Simulation summary

Ti2CN [I41/amd, no. 141], Co diffusion via vacancies, ordered compound, not a random alloy, X_Ti–V_Ti pair (X = migrating atom) / r²SCAN / q_Bader(Co) at the transition state 0.74 e / Co magnetic moment at the saddle point 1.66 Bohr magnetons / relaxation volume ΔV_rel at the transition state 3.8 Å^3 / minimum Co-C distance at the transition state 1.98 angstrom / minimum Co-N distance at the transition state 1.99 angstrom / minimum Co-Ti distance at the transition state 2.51 angstrom
gas-phase dissociative ionization e⁻ + RuCpCl(CO)2 → RuCl(CO)2 + Cp⁺ + 2 e⁻ / B2GP-PLYP-D3(BJ)//ωB97X-D3(BJ) (remark: not checked against measurements) / thermochemical threshold at 0 K 11.95 eV